CoPtNi (Imm2), +2% biaxial strain in the (001) plane
functional: DFT (PBE)
density of states within about 0.2 eV of the Fermi level: 1.011 states/eV per atom
mean Fermi velocity: 3.094 10⁵ m/s
spin polarisation near the Fermi level: -66.27 %
largest spin moment on one atom: 1.998 μB
energy relative to the unstrained cell: 10.08 meV/atom
mean in-plane stress, positive in tension: 6.897 GPa

SnSb2S2Te2, sheet
functional: revPBE
calculated smallest direct gap: 0.374 eV

Ba4Mg2In2Si3Ge (Fmm2), +0.5% uniaxial strain along [001]
functional: PET-OMAD-S (machine-learned potential)
volume: 29.8 Å³/atom

AuLuH2F2 (No. 160)
functional: PBE+D3(BJ)
formation energy: -1.50 eV/atom